{"compound": "orthorhombic MnNa2Cl4", "space_group": "Pbam", "system": "(010) slab, thickness t = 17.6 Å", "method": "DFT-PBEsol", "largest spin moment on one atom [μB]": 4.289}
{"compound": "rhombohedral AlGaO3", "space_group": "R3c", "method": "RPBE+D3", "volume [Å³/atom]": 9.5}
{"compound": "InBi", "space_group": "P4/nmm", "system": "(001) surface, 14.7 Å film", "method": "revPBE", "remark": "doubtful", "density of states within about 0.2 eV of the Fermi level [states/eV per atom]": 0.330}
{"compound": "orthorhombic TiHfGe2Si2", "space_group": "F222", "method": "DFT-PBE", "calculated band gap [eV]": 0.00}
{"compound": "orthorhombic Ge2N2O", "space_group": "Cmc2_1", "system": "(010) slab, thickness t = 11.7 Å", "method": "DFT-PBE", "mean distance to the nearest neighbour [Å]": 1.804, "distance between the film's outermost nuclei [Å]": 10.33, "shortest distance between two atoms [Å]": 1.750}
{"compound": "W3Ge2Si4", "space_group": "Fmm2", "system": "(010) surface, 13.9 Å film", "method": "PET-OMat-S (machine-learned potential)", "surface energy [J/m2]": 1.62}
{"compound": "Li2CdCl4", "space_group": "Fd-3m", "method": "DFT-PBEsol", "bulk modulus [GPa]": 34}
{"compound": "tetragonal CuNiCoRu", "space_group": "I-4m2", "system": "(100) slab, thickness t = 3.6 Å", "method": "DFT-PBE", "remark": "doubtful: it includes the strain energy of another functional's geometry", "surface energy [J/m2]": 2.08}